DFT results

According to HSE06-D3//r2SCAN+rVV10, BH3 adsorbed on α-quartz SiO2(0001) with 9.7 geminal silanols per nm² (coverage 0.70 per nm², intact) (remark: the same calculation in r2SCAN+rVV10 missed its lab check) has an adsorption energy per half B$_{2}$H$_{6}$ molecule consumed, free B$_{2}$H$_{6}$ as reference of 0.12 eV.